Q: What does rev-vdW-DF2 give for CoB (cobalt monoboride) (Pnma) (remark: not checked against measurements)?
A: The harmonic free energy of formation at 200 °C is -0.408 eV/atom, the harmonic free energy of formation at 300 °C is -0.407 eV/atom and the harmonic free energy of formation at 400 °C is -0.407 eV/atom.